{"compound": "L12 MnNi3", "space_group": "#221", "method": "r²SCAN", "plasma energy [eV]": 5.90, "√⟨v_F²⟩ [×10⁵ m/s]": 5.79, "interconnect figure of merit ρλ [×10⁻¹⁶ Ω m²]": 9.53, "spin polarization of the current [%]": 56}
{"compound": "SrCaCuSi3", "space_group": "Fmmm", "method": "r²SCAN", "plasma energy [eV]": 1.97, "√⟨v_F²⟩ [×10⁵ m/s]": 4.92, "interconnect figure of merit ρλ [×10⁻¹⁶ Ω m²]": 64.5, "lowest Drude plasma frequency [eV]": 1.46, "maximum plasma frequency [eV]": 2.27, "resistivity × MFP along the best axis [×10⁻¹⁶ Ω m²]": 47.8}
{"compound": "AmOBr", "space_group": "#129", "method": "r²SCAN", "plasma energy [eV]": 0.52, "√⟨v_F²⟩ [×10⁵ m/s]": 0.92, "interconnect figure of merit ρλ [×10⁻¹⁶ Ω m²]": 183, "lowest Drude plasma frequency [eV]": 0.04, "maximum plasma frequency [eV]": 0.63, "resistivity × MFP along the best axis [×10⁻¹⁶ Ω m²]": 122}
{"compound": "NbTe2", "space_group": "#42", "method": "r2SCAN+rVV10", "plasma energy [eV]": 1.56, "√⟨v_F²⟩ [×10⁵ m/s]": 2.58, "interconnect figure of merit ρλ [×10⁻¹⁶ Ω m²]": 56.1, "lowest Drude plasma frequency [eV]": 0.94, "maximum plasma frequency [eV]": 1.82, "resistivity × MFP along the best axis [×10⁻¹⁶ Ω m²]": 39.7}
{"compound": "Ti3AlC4", "space_group": "#221", "method": "r²SCAN", "plasma energy [eV]": 4.58, "√⟨v_F²⟩ [×10⁵ m/s]": 4.81, "interconnect figure of merit ρλ [×10⁻¹⁶ Ω m²]": 12.0}
{"compound": "Sc2NbC2", "space_group": "#166", "method": "r²SCAN", "plasma energy [eV]": 3.79, "√⟨v_F²⟩ [×10⁵ m/s]": 4.73, "interconnect figure of merit ρλ [×10⁻¹⁶ Ω m²]": 17.0, "lowest Drude plasma frequency [eV]": 2.05, "maximum plasma frequency [eV]": 4.41, "resistivity × MFP along the best axis [×10⁻¹⁶ Ω m²]": 12.7}
{"compound": "Nd2Ni2Cd", "space_group": "P4/mbm", "method": "r²SCAN", "plasma energy [eV]": 3.43, "√⟨v_F²⟩ [×10⁵ m/s]": 3.93, "interconnect figure of merit ρλ [×10⁻¹⁶ Ω m²]": 17.5, "lowest Drude plasma frequency [eV]": 3.25, "maximum plasma frequency [eV]": 3.75, "resistivity × MFP along the best axis [×10⁻¹⁶ Ω m²]": 13.8}
{"compound": "BaAg2Ga", "space_group": "#194", "method": "r²SCAN", "plasma energy [eV]": 4.94, "√⟨v_F²⟩ [×10⁵ m/s]": 6.99, "interconnect figure of merit ρλ [×10⁻¹⁶ Ω m²]": 16.3, "lowest Drude plasma frequency [eV]": 1.93, "maximum plasma frequency [eV]": 5.89, "resistivity × MFP along the best axis [×10⁻¹⁶ Ω m²]": 11.8}